HISS+SOC gives the (010) surface plane of K2PdF3Br (Amm2) (thickness t = 19.8 Å) an EA of 2.9 eV.
DFT-HSE06 gives a neutral manganese vacancy defect (VMn) in manganese indium tin oxide (MnIn2SnO6) (R3) (pure-element reservoirs, 40-atom supercell) (remark: doubtful: it includes the strain energy of another functional's geometry) a defect formation energy of 5.6 eV.